According to RPBE on rescaled rev-vdW-DF2 geometries, F adsorbed on Al(111) (2.0 F atoms/nm², most stable site) (remark: the same calculation in rev-vdW-DF2 missed its lab check on pure metals; has an imaginary mode, so a lower structure may lie near) has an adsorption energy (F taken from gaseous HF minus ½ H2, negative if exothermic) of -1.24 eV.

At the transition-state theory on optB88-vdW//r²SCAN+rVV10 level, the reaction Mo(cht)(CO)3 → C10H7MoO3* + H* (by C-H scission, on the surface's metal atoms; Mo(cht)(CO)3 = tricarbonyl(cycloheptatriene)molybdenum) at a full inhibitor layer of butanal (bound by butanal → C4H7O* + ½ H2; 5.6 per nm²) on pristine TiN(100) (1.78 nm² cell, gas at 10 Pa) (remark: not checked against measurements; a higher saddle may lie on the way; a product has no bond to the surface, and might desorb; its electronic state is in doubt; with estimated vibrations) shows a base-10 logarithm of the per-site net rate in s⁻¹ at 150 °C, assuming no competing reactions of -39.7, a base-10 logarithm of the per-site net rate in s⁻¹ at 250 °C, assuming no competing reactions of -32.8 and a base-10 logarithm of the per-site net rate in s⁻¹ at 350 °C, assuming no competing reactions of -28.0.

According to HSE06-D3(BJ)//r²SCAN+rVV10, the reaction CH4(g) → CH3* + H* (dissociative adsorption; CH3 goes to the Ga adatom and H to the N rest atom) at an adatom and the nearest rest atom (bare Ga and bare N) on clean GaN(000-1)-2×2 with Ga adatoms (1.05 nm² cell) (remark: not checked against measurements) has a binding energy before reaction (negative if bound) of -0.24 eV and an E(product) − E(separated reactants) of -2.76 eV.

According to DFT (r2SCAN), an O atom (neighbours In at 2.16 Å (which has 6 O), In at 2.19 Å (6 O), In at 2.20 Å (4 O), In at 2.24 Å (6 O); 3.47 Å from the defect) at interstitial H (charge -1; as H on metal; nearest metals Zn at 1.8 Å, In at 1.8 Å, In at 2.6 Å, In at 3.2 Å and Ga at 3.3 Å) in amorphous InGaZnO4 (remark: such values missed their lab check; a learned potential made the glass; usually not the lowest form at this charge; includes a lasting rearrangement of the glass) has a ¹⁷O NMR quadrupolar coupling parameter C_Q of -1.09 MHz and a quadrupole asymmetry parameter η of 0.36.

At the ωB97M-V/C-PCM//B3LYP-D4 level, the aqueous cleavage of the Si-Cl bond of Si(OSiH3)(OH)2-Cl (a cluster model of SiO2 with leftover Cl) by acid hydrolysis with H3O⁺ (3 further explicit waters, etchant at 1 mol/L, associative path) (remark: this method missed its lab check; probably too high, as the hydronium must stay beside the bond) shows a reactant-complex free energy at 25 °C, referenced to the free reactants of 34.3 kJ mol⁻¹, a Gibbs energy of activation Δ‡G for TS1 measured from the isolated reactants (formation of the Si-O bond, 25 °C) of 67.9 kJ mol⁻¹, a Gibbs free energy change for forming the intermediate adduct from the separated reactants at 25 °C of 71.3 kJ mol⁻¹, a Gibbs free energy of TS2 (Si–Cl bond cleavage with H transfer) relative to the separated reactants at 25 °C of 69.8 kJ mol⁻¹ and a G(product complex) − G(separated reactants) at 25 °C of 44.5 kJ mol⁻¹.

According to ωB97M-V//ωB97X-D3(BJ), Ru(CO)(NH3)⁻ formation from gaseous Ru(CO)2(NH3) by electron-induced dipolar dissociation with loss of CO⁺ (remark: not checked against measurements) has a minimum energy thermochemically required for the reaction at 0 K of 15.34 eV.

According to r²SCAN+rVV10, tetragonal ZrO2:Te (P42/nmc, Te at 3.12% of cations) (stress-free, one quasi-random Zr31TeO64 cell) has an effective CN of Te of 4.8, a mean bond length of tellurium atoms of 2.084 angstrom, an effective CN of Zr of 6.6, a mean bond length of zirconium atoms of 2.154 angstrom, an effective CN of O of 3.3 and a mean bond length of oxygen atoms of 2.152 angstrom.

At the optB88-vdW//rev-vdW-DF2 level, the reaction Ir(EtCp)(chd)* + O* → Ir(chd)* + cyclo[C(CH2CH3)(O)CHCHCHCH]* on Ir(111) (chd: 1,3-cyclohexadiene) (remark: this method puts whole depositions too far uphill) shows a reaction energy relative to isolated adsorbed species, without coadsorbate interactions of -2.35 eV.

According to ωB97M-V without VV10//ωB97X-D3(BJ), gaseous ZrH(NHMe)3 (name: hydridotris(methylamido)zirconium) (remark: not checked against measurements) has an α_iso (static, electronic) of 16.8 Å^3.

According to rev-vdW-DF2, atomic O adsorbed on Ni-terminated δ-Ni2Si(100) (axes b < a < c) has a minimum adsorbate–surface O–Si distance of 1.63 angstrom and a minimum adsorbate–surface O–Ni distance of 1.86 angstrom.

According to optB88-vdW//PBE0-D3(BJ), the gas-phase reaction Co(Me-amd)2 → Co(Me-amd)(CH3) + CH3NCNCH3 (Me-amd: N,N'-dimethylacetamidinate) (remark: the same calculation in ωB97M-V missed its lab check on main-group barriers; the saddle lies below the separated products; a ground state's spin is unsure; a bond opens before this saddle, over an unknown barrier) has a ΔH‡ at 298 K for one step of 201.7 kJ mol⁻¹.

According to r²SCAN+rVV10, the reaction Si-O + HBr → Si-Br + H-O of one molecule with one Si-O bond in a-SiO2 (mean over 3 typical bonds) (remark: barely checked against measurements; a learned potential made the glass; probably about 0.2 eV too low, to judge by coupled cluster on molecules; at some sites the attacked bond doesn't fully break) has an energy of the activated complex relative to the free gas and the bare glass of 1.65 eV and an energy barrier relative to the most stable pre-reaction complex at the bond of 1.70 eV.